Compound & Symmetry & Case & Functional & Remark & Result \\
\hline
KIBr$_{2}$ & R$\bar{3}$m, #166 & - & hybrid DFT (HSE06) & - & cell volume per atom 50 Å³/atom \\
Co2SeS & P-3m1 & - & hybrid DFT (HSE06) & - & calculated band gap 0.0 eV \\
Ag$_{2}$BaSiSe$_{2}$Te$_{2}$ & Fmm2, #42 & - & DFT-LDA & - & calculated smallest direct gap 0.644 eV \\
Zn$_{4}$Cd$_{2}$S$_{5}$Te & P3, #143 & - & evGW0@r²SCAN & - & calculated band gap 3.0 eV \\
NiCo4Ge2 & R-3m & +0.75% biaxial strain in the (0001) plane & DFT (r2SCAN) & doubtful & E$_{strain}$ 1.686 meV per atom; mean biaxial stress (tension positive) 2.838 GPa \\
ScFeC2 & Amm2 & +1.6% biaxial strain in the (001) plane, other dimensions held & MACE-MPA-0 (machine-learned potential) & - & E$_{strain}$ 6.562 meV per atom; mean biaxial stress (tension positive) 5.981 GPa \\
C18H16N2O4 & P-1 & -3% biaxial strain in the (100) plane & rVV10 & doubtful & hole conductivity effective mass (directional harmonic mean) 4.626 m_0 \\
Sn$_{2}$Co$_{4}$Fe$_{3}$ & P$\bar{3}$m1, #164 & - & optB86b-vdW & doubtful: it includes the strain energy of another functional's geometry & heat of formation 0.0 eV per atom \\